[DFT (LDA)] polar orthorhombic (Pca21) Hf0.5Zr0.5O2 with La on 6.25% of the cation sites and Ta on 6.25% of the cation sites, (001) film at 0% biaxial strain, one quasi-random Hf14Zr14La2Ta2O64 cell, uniform polarization reversal through the tetragonal structure (remark: not checked against measurements): relative energy of the reversed state (initial state = 0, dopants not redistributed) = -7.3 meV per formula unit, Psp (half the switching charge along c) = 53.4 μC/cm2
[ωB97M-V without VV10//ωB97X-D3(BJ)] gaseous Sb(NHMe)3, name: tris(methylamido)antimony (remark: not checked against measurements): mean static electronic polarizability ⟨α⟩ = 16.0 Å3
[DFT (r2SCAN)] N_Si with additional H near the SiO2/Si(001) interface of model 2, distance from interface 1 into the Si: 8.3 Å (remark: one site in one model; one charge is only metastable; the passivant doesn't stay bonded at the defect; the same calculation in HSE06 missed its lab check): +1/0 CTL with respect to the VBM of Si = -0.61 eV
[r2SCAN+rVV10//rev-vdW-DF2] atomic H adsorbed on Mo(321) precovered with 3.0 (CH3)3CN per nm², 1.67 nm² cell (remark: the same calculation in rev-vdW-DF2 missed its lab check on clean surfaces; the layer has a lower arrangement that the search missed; the search may have missed a lower arrangement of the layer): formation energy relative to H2(g) = -0.98 eV
[DFT (r2SCAN)] Mo3Al (Pm-3n), Ar bound to the Mo vacancy, 6 Mo and 4 Al around the argon atom (remark: not checked against measurements): binding energy of interstitial argon to the vacancy excluding ZPE (positive for attraction) = 6.62 eV, interstitial Ar–vacancy binding energy including zero-point energy (positive = attractive) = 6.65 eV
[r2SCAN-D4//ωB97X-D3(BJ)] gas-phase ion-pair formation e⁻ + CrO2(NEtMe)2 → CrO(NEtMe)2⁺ + O⁻ + e⁻ (remark: not checked against measurements; the double hybrid and the other functionals disagree): 0 K thermochemical threshold energy = 10.85 eV
[DFT (r2SCAN)] amorphous InGaO_x (In/Ga = 2/1), O atom (bonded to 1 In and 2 Ga; 2.69 Å from the defect) at interstitial H (charge +1; as a hydroxyl; nearest metals Ga at 2.4 Å, Ga at 2.4 Å, Ga at 2.4 Å, In at 2.8 Å and In at 2.9 Å) (remark: such values missed their lab check; a learned potential made the glass): ¹⁷O C_Q = 4.47 MHz, electric field gradient asymmetry parameter = 0.54
[RPBE//rev-vdW-DF2] net deposition reaction of TiSi2(s) from Ti(N(CH3)2)4(g) and 6 SiH2I2(g), releasing 4 SiHI3(g), 4 CH3NCH2(g) and 6 H2(g) (remark: this method missed its lab check, putting depositions too far uphill): E_elec(products) − E_elec(reactants) = 4.11 eV, reaction free energy ΔG(T = 200 °C, pi = 1 bar for each gas) = -0.74 eV, reaction free energy ΔG(T = 300 °C, pi = 1 bar for each gas) = -1.59 eV, reaction free energy ΔG(T = 400 °C, pi = 1 bar for each gas) = -2.45 eV
[r2SCAN with a full core hole] amorphous GaZnO_x (Ga/Zn = 1/1), O atom (neighbours Ga at 1.80 Å (which has 4 O), Zn at 1.91 Å (4 O), Zn at 1.95 Å (5 O)), melt-quench model no. 6, without defects, 1 eV smearing, energy calibration from the experimental ZnO peak position (remark: such values missed their lab check; a learned potential made the glass): O K-edge onset energy (σ = 0.25 Mb) = 532.13 eV, spectral centroid Ec of the oxygen K-edge absorption in the range 528 to 548 eV = 538.73 eV, energy of the 1st of 3 peaks in the oxygen K-edge X-ray absorption spectrum = 535.0 eV, O K-edge absorption peak energy (2nd of 3 peaks) = 541.1 eV, O K-edge absorption peak energy (3rd of 3 peaks) = 546.0 eV
[PBEsol on r2SCAN geometries] OsAl (Pm-3m), Hf on Os's site, rich limits set by the pure elements or spontaneous vacancies, ignoring other compounds (remark: not checked against measurements): dissolution energy of Hf from bulk Hf (Os-rich) = 0.07 eV, dissolution energy of Hf from bulk Hf (Al-rich) = -0.64 eV
[RPBE//rev-vdW-DF2] the reaction CH3N(CH)NH2* → CH3NCH* + NH2* on W(110) (remark: not checked against measurements): ΔE_rxn (species adsorbed separately) = -2.41 eV
[r2SCAN molecular dynamics] InGaZnO4, O PKA, layered, Ga/Zn-ordered structure, axes b < a < c, bonded to 3 In and 1 Zn, 182-atom cell at 0 K, kicked about 3° off [001], 60° from pointing at a bonded neighbour, on a line that passes 1.7 Å from the Zn atom 4.1 Å ahead (remark: not checked against measurements): total formation energy of the relaxed defects left by a recoil of 14.3 eV = 5.98 eV
[r2SCAN on HSE06 geometries] alpha-Al2O3 (R-3c), C-La pair (CO–LaAl), charge -1, spin 1/2, about C1 symmetry, nucleus: Al with 5 O at 1.89 to 2.04 Å and 1 C at 1.96 Å, 1.96 Å from the atom with the most spin: ²⁷Al quadrupolar coupling constant = -13.6 MHz, net spin within the atom's Voronoi cell = 0.003 electrons
[r2SCAN+rVV10] bare Pd(111), Hf atom (bonded to 4 N, and to 2 Pd of the surface) of intact adsorbed Hf(NMe2)4, coverage 0.95 per nm²: minimum Hf–N bond length = 2.04 angstrom, maximum bond distance r_max(Hf–N) = 2.32 angstrom, shortest Hf–Pd bond length to the surface = 2.74 angstrom, length of the longest bond from hafnium to surface palladium = 2.75 angstrom, perpendicular height above the outermost heavy atom of the adsorbate-free substrate = 2.4 angstrom
[transition-state theory on RPBE with r2SCAN+rVV10's prefactor] lone Pd ad-atom on Cu(110) (remark: the same calculation in r2SCAN+rVV10 missed its lab check on barriers; the prefactor is assumed, and may be tenfold off): per-path rate constant for adatom exchange with a surface atom at 25 °C = 1.7e+06 s⁻¹, per-path rate constant for adatom exchange with a surface atom at 100 °C = 2.8e+07 s⁻¹, per-path rate constant for adatom exchange with a surface atom at 250 °C = 7e+08 s⁻¹, per-path rate constant for adatom exchange with a surface atom at 400 °C = 4.1e+09 s⁻¹
[hybrid DFT (HSE06)] nitrogen vacancy near the Al2O3/Al0.25Ga0.75N(0001) interface, d = 6.1 Å from interface 2 into Al0.25Ga0.75N, (000-1) N-face of Al0.25Ga0.75N abutting Al2O3, NN: 1 Al + 3 Ga (remark: one site in one model): shortest Ga–Ga internuclear distance across the vacancy with defect charge q = +1 = 3.19 angstrom
[harmonic transition-state theory on r2SCAN+rVV10//rev-vdW-DF2] SiH2I2* → SiHI2* + H* reaction on Ni-precovered (22.9 Ni/nm²), Ni-terminated δ-Ni2Si(100) with axes b < a < c, periodic surface cell of 1.05 square nanometres (remark: the same calculation in rev-vdW-DF2 missed its lab check on clean surfaces' barriers; may include the slab's own magnetism; an adsorbed state may be short-lived; the saddle is mainly another motion than the bond's breaking; further bonds break past the saddle): log10(k_rev/s⁻¹) at 300 °C, per site at unit coverages = -5.0
[TASK] interstitial O near the interface of amorphous Al2O3 on β-Ga2O3(-201), 3.1 Å into the amorphous Al2O3 from interface 1, bonded to 2 Al + 1 O at charge +2, bonded to 3 Al at charge -2 (remark: one site in one model; the same calculation in HSE06 missed its lab check): charge transition level (CTL) 0/-2 with the β-Ga2O3 VBM set to zero = 2.21 eV
[DFT (r2SCAN)] Ti2AlC (P63/mmc), Sb on C's site (remark: not checked against measurements): solution energy of Sb relative to bulk Sb and diamond = 6.79 eV
[ωB97X-D3(BJ)] intermediate of the gas-phase ligand exchange Ti(CH3)2Cp2 + AlH3 → TiH(CH3)2Cp + AlH2Cp, total spin 0, having both the existing and the new bonds: Ti–C separation for the bond that undergoes scission in the reaction = 2.40 angstrom, Mayer bond order (MBO) of the Ti–C bond cleaved during the reaction = 0.67, Al–H separation for the bond that undergoes scission in the reaction = 1.63 angstrom, Mayer bond order (MBO) of the Al–H bond cleaved during the reaction = 0.51, Ti-H internuclear distance for the bond formed in going from reactants to products = 1.83 angstrom, Ti–H Mayer BO (bond made in the reaction) = 0.44
[HSE06 ΔSCF on r2SCAN geometries] cubic diamond (C), N-S pair (NC–SC), charge +1, atom: N with 3 C at 1.45 Å, part of the defect (remark: such values missed their lab check; one k-point can split like atoms by about 0.3 eV): N 1s binding energy minus that of nitrogen substituting for carbon in charge state +1 = -3.68 eV
[transition-state theory on r2SCAN+rVV10] ZnSnO3 glass, reaction Sn-O + NH3 → Sn-NH2 + H-O of one molecule with one Sn-O bond, for cleavage of one typical Sn–O bond of length 2.04 Å, Sn center bound to 6 O, departing O bound to 2 Sn and 1 Zn, angles at O of 127° and 128° to the bond (remark: not checked against measurements; a learned potential made the glass; other bonds change too; may be several orders of magnitude too high; the search is unsure in glasses with a metal; includes the molecule's move from another atom, where it may react more easily; rough, as the saddle's unstable mode wasn't resolved; a higher saddle may lie on the way; no tunnelling or back reaction): base-10 logarithm of the unimolecular rate constant in s⁻¹ for reaction of the pre-reactive complex at 25 °C = -6.3
[RPBE//rev-vdW-DF2] the reaction AlH(CH3)2* → Al(CH3)2* + H* on Al/Ni-terminated NiAl(110) precovered with 3.7 (Cp) per nm², 1.64 nm² cell (remark: the layer rearranges into a higher form than its reference, and a lower one may exist; the clean surface's cell may differ in width): coverage-induced shift of the transition-state energy from its clean-surface value, both relative to the gas phase = 0.97 eV
[PBEsol on HSE06 geometries] wurtzite GaN (P63mc), As-Fe pair (AsN–FeGa), charge +2, spin 5/2, about Cs symmetry, nucleus: As with 1 Fe at 2.32 Å and 3 Ga at 2.35 to 2.42 Å, part of the defect, 2.32 Å from the atom with the most spin (remark: a state with opposed spins is lower; not HSE06's ground state; not a gapped ground state in this method): arsenic-75 quadrupolar coupling constant CQ = -146 MHz, net spin within the atom's Voronoi cell = 0.165 electrons
[r2SCAN on HSE06 geometries] Ge-I, Sb–vacancy pair (E center) (SbGe–VGe), at the measured lattice, charge -2, spin 1/2, about Cs symmetry, nucleus: Ge with 4 Ge at 2.45 to 2.49 Å, 4.3 Å from the atom with the most spin, mean of 2 alike (remark: probably depends on the cell's size): net spin within the atom's Voronoi cell = 0.033 electrons
[DFT (PBEsol)] bare (111)-oriented Rh, band of the symmetric Rh-F stretch of F bonded to three Rh (one mode per cell) at the reacting site before the step F* + H* → HF (earlier: HF dissociates at a bond to H), slab model with a cell area of 1.0 nm²: d_avg of the bonds involved in the stretching mode = 2.219 angstrom
[hybrid DFT (HSE06)] zinc blende InP, Cd atom occupying an In lattice site (CdIn), most stable geometry for each charge state: triply degenerate eigenvalue of the elastic dipole tensor (q = -1, EF = Ev, > 0 for dilatation of the crystal) = -0.1 eV
[RPBE on r2SCAN geometries] an extra Nb atom in amorphous Ir45Ta55, relaxed from the largest voids, mean over sites (remark: not checked against measurements; a learned potential made the glass): solution energy referenced to bulk Nb = 0.40 eV, E_sol at the TS of the minimum-barrier hop (vs. bulk Nb) = 2.22 eV
[RPBE on r2SCAN geometries] VN (P-6m2), Ga atom occupying a vanadium lattice site (Ga_V), element-rich limits at μi = μi(pure element) or where a vacancy formation energy reaches zero, other compounds neglected (remark: not checked against measurements): dissolution energy of Ga from bulk Ga (V-rich) = 4.57 eV, dissolution energy of Ga from bulk Ga (N-rich) = 2.62 eV
[hybrid DFT (HSE06)] α-quartz SiO2 (P3221), Ge-Na pair (Ge_Si–Na_i), total magnetization (μB): 1 for q = 0, 0 for q = -1, metastable minimum for q = -1 (remark: one charge is never the lowest (negative U); such values missed their lab check): emission linewidth at 0 K for hole capture by the -1 charge state = 0.69 eV
[hybrid DFT (HSE06)] interstitial O near the a-HfO2/a-InGa3Zn2O8 interface, 0.3 Å past interface 1 into the amorphous InGa3Zn2O8, for q = +1 bound to 1 O + 2 Zn, for q = -2 bound to 2 Hf + 2 Zn (remark: one site in one model; includes a wider rearrangement of the stack; this method missed its lab check): U_eff (q = -1) = -0.81 eV
[DD-PBE0 on HSE06 geometries] Si-I, Bi–vacancy pair (E center) (BiSi–VSi), charge -1, spin 1, about C3v symmetry, nucleus: Si with 4 Si at 2.36 to 2.37 Å, 3.92 Å from the atom with the most spin, mean of 6 alike (remark: the isotropic part lacks core polarization): ²⁹Si isotropic hyperfine coupling constant = -8.80 MHz, axial spin-dipolar term b of the ²⁹Si A-tensor (A∥ = a_iso + 2b) = -1.92 MHz